CsHS [P2_1/m, #11] by LDA (remark: without LO-TO splitting) → top zone-centre optical mode 2624 cm^-1
CdPd2Cu [Fm-3m, #225], using the ZnPd2Cu cell parameters by GGA-PBEsol (remark: without LO-TO splitting) → top zone-centre optical mode 250 cm^-1
ordered Ti3In0.5Ga0.5 [P-6m2, #187] by GGA-PBEsol (remark: without LO-TO splitting) → top zone-centre optical mode 277 cm^-1
Ru3Mo3Al2 [R32, #155] by GGA-PBEsol (remark: without LO-TO splitting) → top zone-centre optical mode 342 cm^-1